Simulation summary

compound; space group; system; method; remark; result
Pd₄Ag₃; -; (101) slab, t_film ≈ 8 Å, surface ∥ parent {771}_cubic, outermost Ag → Mg; DFT (PBEsol); -; electronic DOS in a window of about ±0.2 eV centered on the Fermi energy 0.848 states/eV per atom
Ir₅CoAl₄; -; (110) slab, ~8 Å thick, outermost Co replaced by Ni; HISS; doubtful: the cells may be in different spin or electronic states, so their differences needn't come from the stated change; magnetic moment per atom 0.14 μB per atom
dimagnesium carbide; P-3m1; -; DFT (r2SCAN); -; electronic DOS in a window of about ±0.4 eV centered on the Fermi energy 0.293 states/eV per atom
IrCo4Ni2; R3m; (11-20) surface, 5.1 Å film; DFT (r2SCAN); -; "mean nearest-neighbor separation 2.365 angstrom; separation of the film's two opposite outermost atomic planes 3.941 angstrom; shortest interatomic contact 2.323 angstrom"
Ta₃Mn; P4/mmm; (110) surface plane, 4.4 Å thick; BEEF-vdW; -; workfunction 4.61 eV
Rh₅Ge₃; Pbam; (100) surface plane, 8.1 Å thick; DFT (PBEsol); -; workfunction 4.60 eV
Nb₈Ni; I4/mmm; (110) surface plane, 20.3 Å thick; HSEsol; doubtful: it includes the strain energy of another functional's geometry; specific surface energy 2.76 J m-2
Co₂NiAg; I4/mmm; Al at the Co position (AlCo), 1/18 substitution; DFT (r2SCAN); -; "electronic DOS in a window of about ±0.4 eV centered on the Fermi energy 0.848 states/eV per atom; electron spin polarization in an energy window around EF -67.06 %; net μ_spin per cell 38.02 μ_B; highest spin moment of any atom 2.064 μ_B"
Zn₂In₃; P4/mbm; -; MACE-MPA-0 (machine-learned potential); doubtful: it relaxed to a cell whose proportions differ from the given one's by over 8%; cell volume per atom 22.8 Å³/atom
Al₂GeTe; I-42d; -; DFT (r2SCAN); -; cell volume per atom 26.8 Å³/atom
LaRu₂GeSi; I4mm; -; DFT (r2SCAN); -; cell volume per atom 18.3 Å³/atom
ZrTiAg; -; (100) film, about 9 Å thick; DFT-LDA; -; workfunction 3.27 eV
VMo₆; R-3m; (0001) surface plane, 18.8 Å thick; hybrid DFT (HSE06); doubtful: it includes the strain energy of another functional's geometry; specific surface energy 3.33 J m-2
Ga₂SSeTe; Cm; (010) surface plane, 3.9 Å thick; r2SCAN+D3(BJ)-ATM+SOC; -; CBM depth below vacuum 3.37 eV
La3YGa4; P4/mmm; neutral La vacancy (14-fold site), 32-atom cell; DFT (r2SCAN); -; electronic DOS in a window of about ±0.4 eV centered on the Fermi energy 0.664 states/eV per atom
hexagonal lanthanum oxide; -; (10-11) surface plane, 8.9 Å thick; hybrid DFT (HSE06); -; specific surface energy 1.12 J m-2